Computed values

ordered Al2CSe0.5S0.5 in I-4 by r²SCAN -> rms vibrational amplitude of sulfur in the c direction at 298 K 0.075 Å, root mean square atomic displacement (S, ⊥ c, 298 K) 0.070 Å
ordered CdTe0.5S0.5 in P-4m2 by r²SCAN+rVV10 -> minimum cadmium–sulfur bond distance d_min 2.57 Å, minimum cadmium–tellurium bond distance d_min 2.79 Å
ScZrMoO6 (scandium zirconium molybdenum oxide) in P4_2nm by r²SCAN+U -> rms vibrational amplitude of scandium in the c direction at 298 K 0.065 Å, root mean square atomic displacement (Sc, ⊥ c, 298 K) 0.074 Å, rms vibrational amplitude of zirconium in the c direction at 298 K 0.065 Å, root mean square atomic displacement (Zr, ⊥ c, 298 K) 0.075 Å, rms vibrational amplitude of molybdenum in the c direction at 298 K 0.057 Å, root mean square atomic displacement (Mo, ⊥ c, 298 K) 0.060 Å
EuCdB5O10 in P21/c, at 600 K by r²SCAN -> frequency below which phonons contribute 50% of κL in 100 nm grains 60 cm^-1, frequency below which phonons contribute 90% of κL in 100 nm grains 608 cm^-1